the Ta-doped Σ9 (114)[1-10] symmetric tilt grain boundary in fcc Ir (0.8 solute atoms per nm²) was studied in PBEsol (remark: the same calculation in r2SCAN missed its lab check; a lower structure may exist), where its impurity segregation energy at its preferred segregation site, relative to its preferred site in bulk iridium (negative if bound) equals -0.67 eV.
Within r2SCAN, S diffusion along the Ir(111)/N-terminated WC-type TaN(0001) coincidence interface (matched at 16:13 surface cells, rotated by 13.9°, TaN strained by 2.7% and 2.7%) (remark: this method missed its lab check; an idealized interface) is found to have a segregation energy from the energetically most favorable site in bulk iridium (negative if exothermic) of -2.50 eV.